monoclinic LuYGe₂O₇ (space group C2) / r2SCAN+D3(BJ) (remark: doubtful: the cells may differ in a second way, such as a distortion that only some of them made, so their differences needn't come from the stated change) / highest Γ-point phonon frequency of the simulation cell: 947.0 cm-1
cubic FeSc₃O (space group Pm3̄m) / WC / magnetic moment: 0.3 Bohr magnetons per atom